Computed values

crystal & system & theory & remark & result \\
\hline
monoclinic (P21/c) Hf0.5Zr0.5O2 with uncompensated vacancies on 1.56% of the O sites & clamped to the polar phase's (111) plane at -2% biaxial strain, in its own lowest orientation, one quasi-random Hf16Zr16O63 cell & r²SCAN+rVV10 & the monoclinic phase is strongly distorted & mean Bader charge of Hf 2.73 e; mean Bader charge of Zr 2.61 e; mean Bader charge of O -1.36 e \\
polar orthorhombic (Pca21) HfO2 with uncompensated vacancies on 3.12% of the O sites & (001) film at 0% biaxial strain, Hf32O62 cell & r²SCAN+rVV10 & - & mean Bader charge of Hf 2.65 e; mean Bader charge of O -1.37 e \\
tetragonal (P42/nmc) Hf0.5Zr0.5O2 with N on 9.38% of the anion sites and compensating vacancies on 4.69% of the O sites & stress-free, one quasi-random Hf16Zr16O55N6 cell & r²SCAN+rVV10 & - & mean Bader charge of Hf 2.70 e; mean Bader charge of Zr 2.66 e; mean Bader charge of N -1.79 e; mean Bader charge of O -1.36 e \\
monoclinic Hf0.25Zr0.75O2 (P21/c) with uncompensated O vacancies on 6.25% of O sites & stress-free, Zr24Hf8O60 SQS supercell, one configuration & r²SCAN+rVV10 & - & mean Bader charge of Hf 2.72 e; mean Bader charge of Zr 2.48 e; mean Bader charge of O -1.35 e \\